DFT results

With HSE06-D3//r2SCAN+rVV10, we obtain for Si2H6 adsorbed on silanol-terminated α-quartz SiO2(0001), 9.7 geminal Si–OH nm⁻² (coverage 0.70 × 10¹⁴ cm⁻², molecular state) (remark: the same calculation in r2SCAN+rVV10 missed its lab check) an E_ad (negative values indicate attraction to the surface) of -0.36 eV.